DFT results

DFT-r2SCAN predicts that an O atom (bonded to 1 In and 2 Ga; 3.73 Å from the defect) at interstitial H (charge -1; as a hydroxyl; nearest metals Ga at 2.4 Å, Ga at 2.5 Å, Ga at 2.8 Å, In at 2.9 Å and In at 3.2 Å) in In-Ga-O in the amorphous phase (In:Ga at. ratio 1:2) (remark: such values missed their lab check; a learned potential made the glass; metals trap two of the electrons, and in HSE06 such forms are almost never as stable as charge +1; includes a lasting rearrangement of the glass) has a C_Q (e²qQ/h) of ¹⁷O of 4.80 MHz and an electric field gradient asymmetry parameter of 0.73.
DFT-PBEsol predicts that Al on C's site in 4H-SiC (P63mc) (4H polytype, hexagonal (h) C site, charge +4, 1 unpaired electron, Al relaxed off the site, like an interstitial beside a vacancy) (remark: rough, as its electronic state depends on the k-points; sensitive to a small gap between the defect's levels) has an on-site force constant of Al along the softest direction of 12.9 eV/Å², an on-site IFC of Al (intermediate axis) of 20.1 eV/Å² and an on-site spring constant k<sub>max</sub> of aluminum in the direction of greatest stiffness of 21.2 eV/Å².
DFT-HSE06 predicts that Si on Zr's site next to Si on Zr's site in monoclinic ZrO2 (P21/c) (charge -1, spin 1/2, about C1 symmetry, nucleus: Zr with 7 O at 2.08 to 2.46 Å, with the most spin) (remark: hardly checked against measurements for such a metal; this charge is never the stable one; the orbital term is left out, and may be large; the isotropic part lacks core polarization) has an anisotropic component (A∥ − A<sub>iso</sub>)/2 of the ⁹¹Zr hyperfine tensor of -10.6 MHz.
PBEsol ΔSCF on r2SCAN+rVV10 geometries gives an O atom (in C8H21HfO4; bonded to C and Hf; O-C 1.40 Å, O-Hf 1.91 Å) of reacted Hf(OEt)4 (turned into C8H21HfO4 (with H from the slab, on Ru)) on (0001) surface of ruthenium with every fcc hollow occupied by one hydrogen atom (at a coverage of 0.63/nm²) (remark: not checked against measurements; other products may be lower) a core-level O 1s binding-energy shift (relative to O bonded to C and Hf in gaseous Hf(OEt)4, a mean over 4 such atoms, after adding the adsorbate-free surface's work function) of -0.77 eV.